Compound  Symmetry  Case  Functional  Remark  Result
Hg3Se2Te  Pmm2  -  DFT (PBEsol)  -  formation energy -0.18 eV/atom
Pb2In2STe4  P-3m1  -  SCAN+rVV10  -  formation energy -0.36 eV/atom
YNbAl4  F-43m  -  HSE06 hybrid DFT  -  bulk modulus 113 GPa
TiTa2CN2  P-3m1  -  DFT (PBEsol)  -  resistivity times mean free path, ρλ (in the basal plane) 6.034 10⁻¹⁶ Ω m²; resistivity times mean free path, ρλ (along c) 6.117 10⁻¹⁶ Ω m²; Poisson's ratio (Hill average) 0.250; longitudinal speed of sound in a polycrystal 6.949 km/s; transverse speed of sound in a polycrystal 4.011 km/s; elastic Debye temperature 609.8 K
Al5P2As3  I-4m2  -  DFT (PBEsol)  -  calculated band gap 1.30 eV
TaNbV2N4  Pmm2  -  DFT-LDA  -  density of states within about 0.2 eV of the Fermi level 0.144 states/eV per atom
SrK2SiS3Se  P1  -  r2SCAN meta-GGA  -  electron effective mass 0.36 m_e
AgAu2TeSe3I  Cm  +3% uniaxial strain along [001]  rev-vdW-DF2  doubtful: it relaxed to a cell whose proportions differ from the given one's by over 8%  volume 27.8 Å³/atom
V4Ni  C2/m  -3% biaxial strain in the (001) plane  PET-OMat-S (machine-learned potential)  without LO-TO splitting  highest zone-center phonon 308 cm-1
Y3AlN  Pm-3m  -  HSE06 hybrid DFT  -  density of states within about 0.2 eV of the Fermi level 0.347 states/eV per atom
Mn2Fe2In3Ga  Fmmm  -  DFT (PBEsol)  not the ground state  volume 15.3 Å³/atom
Zn2SSe  P-4m2  -  MACE-MPA-0+D3(BJ) (machine-learned potential)  -  volume 21.1 Å³/atom
Sc2InGaN4  P2/m  +2.4% biaxial strain in the (001) plane  DD-r2SCANH  -  calculated band gap 2.52 eV
HfMoSe4  C2/m  -  r2SCAN+rVV10  -  density of states within about 0.2 eV of the Fermi level 0.295 states/eV per atom; spin polarisation near the Fermi level 91.12 %; largest spin moment on one atom 1.764 μB
BaNb2O6 (barium metaniobate)  C2/m  -1.6% uniaxial strain along [001]  SevenNet-l3i5 (machine-learned potential)  -  lowest optical phonon at the zone centre (negative if imaginary) 77.26 cm⁻¹
Sn3Si6C  Imm2  +3% biaxial strain in the (001) plane  DFT (PBEsol)  -  lattice constant a 4.006 Å; lattice constant b 4.031 Å; lattice constant c 27.52 Å; density 4.011 g/cm³; mean distance to the nearest neighbour 2.366 Å; shortest distance from C to its first shell of neighbours 2.154 Å